First-principles data

Calculations on an O atom (bonded to 2 In and 1 Zn; to 2 In and 2 Zn without the defect; 2.66 Å from the defect) at an O vacancy (charge +2; the missing O was bonded to 3 In and 1 Ga; nearest metals In at 2.2 Å, Ga at 2.4 Å, In at 2.4 Å, In at 2.6 Å and Ga at 3.4 Å) in amorphous InGaZnO4 with LAK on r²SCAN geometries (remark: such values missed their lab check; a learned potential made the glass) yield a C_Q(¹⁷O) of 3.35 MHz.